amorphous oxide with a metal composition of In:Ga:Zn = 2:3:1, 36 Ga atoms, defect-free, melt-quenched sample 4 / r2SCAN with semicore states (remark: such values missed their lab check; a learned potential made the glass) / mean size of the quadrupole coupling C_Q of ⁷¹Ga (over all): 14.8 MHz / mean size of the quadrupole coupling C_Q of ⁷¹Ga (over the 24 bonded to 4 O): 15.0 MHz / mean size of the quadrupole coupling C_Q of ⁷¹Ga (over the 10 bonded to 5 O): 14.9 MHz